DFT results

r2SCAN gives the (112) face of Sc2Co2Al in Immm, orthorhombic a surface energy γ of 1.63 J m-2.
r2SCAN gives the (11-20) face of GdMgPd in P-62m, hexagonal a surface energy γ of 1.02 J m-2.
r2SCAN gives the (112) face of SrPtIn in Pnma, orthorhombic a surface energy γ of 0.81 J m-2.
PBEsol gives the (310) face of Zr3Si in P4_2/n, tetragonal a surface energy γ of 2.06 J m-2.
r2SCAN gives the (102) face of ordered AlSb0.5P0.5 in I-42d, tetragonal a surface energy γ of 0.79 J m-2.
r2SCAN predicts that the (103) face of MnAm2N3 in Immm, orthorhombic has a surface energy γ of 1.53 J m-2.
r2SCAN gives the (111) face of Cu2BeGeS4 in I-42m, tetragonal (remark: may be polar) a surface energy γ of 0.56 J m-2.
r²SCAN+rVV10 predicts that the (0001) face of hcp magnesium in P6_3/mmc, hexagonal has a surface energy γ of 0.69 J m-2. Experiment gives Mg (P63/mmc) a mean surface energy of 0.79 J/m².
r2SCAN predicts that the (211) face of Zr4O5N2 in I4cm, tetragonal has a surface energy γ of 1.74 J m-2.
r²SCAN+rVV10 predicts that the (150) surface of Hg5Te4S in Imm2 has a surface energy γ of 0.30 J m-2.
r2SCAN gives the (11-2) surface of La13Ga2 in P-1 a surface energy γ of 0.70 J m-2.
r2SCAN gives the (111) surface of Cs12Hg11ZnSb12Se36 in Cm (remark: perhaps lowered by a distortion) a surface energy γ of 0.22 J m-2.
r²SCAN+rVV10 predicts that the (310) surface of spinel Y2CdSe4 in Fd-3m has a surface energy γ of 0.75 J m-2.
r2SCAN predicts that the (132) face of Cu2InS3 in Fdd2, orthorhombic has a surface energy γ of 0.56 J m-2.
r2SCAN gives the (102) face of ZrPtZn5 in P4/mmm, tetragonal a surface energy γ of 1.53 J m-2.
r2SCAN predicts that the (101) face of Sc(NH3)Cl3 in P-1, triclinic has a surface energy γ of 0.06 J m-2.
r2SCAN predicts that the (20-1) face of HgPdP2O7 in C2/c, monoclinic has a surface energy γ of 0.60 J m-2.
r2SCAN gives the (01-15) surface of U2ScNi9 in R3m a surface energy γ of 2.08 J m-2.
r²SCAN+rVV10 predicts that the (10-1) face of Ni2V4O9 in Cc, monoclinic has a surface energy γ of 1.51 J m-2.
r²SCAN+rVV10 gives the (110) face of ordered HgSe0.5S0.5 in P-4m2, tetragonal a surface energy γ of 0.27 J m-2.
r2SCAN predicts that the (111) face of HfNb2Re in Fm-3m, cubic has a surface energy γ of 2.55 J m-2.
r2SCAN gives the (100) face of Nb6GeSb in Pm-3, cubic a surface energy γ of 2.09 J m-2.
r2SCAN gives the (10-10) face of Zr2HgN in P6_3/mmc, hexagonal a surface energy γ of 1.62 J m-2.
r²SCAN+rVV10 gives the (102) face of DyAgTe2 in P-42_1m, tetragonal a surface energy γ of 0.59 J m-2.